DFT results

Formula	Case	Functional	Remark	Average angle between the molecular tails and the surface normal [degrees]
clean Cu(100) single-crystal surface	ordered monolayer of the phosphonic acid C8H19O3P (R-PO(OH)2 → RPO3H* + ½ H2, R = octyl), 5.26 × 10¹⁴ molecules/cm², 2 per cell	rev-vdW-DF2	this kind of calculation missed its lab check; such tilts were far too large; a proton has passed between the heads, so the equation gives their average form	21
hydroxylated (0001) surface of α-Al₂O₃ with a bridging OH coverage of 15.3 per nm²	ordered monolayer of the silanetriol C6H8O3Si (O-H* + R-Si(OH)3 → O-Si(OH)2R* + H2O, R = phenyl), 3.41 × 10¹⁴ molecules/cm², 2 per cell	rev-vdW-DF2	this kind of calculation missed its lab check; such tilts were far too large; the silanes aren't cross-linked	39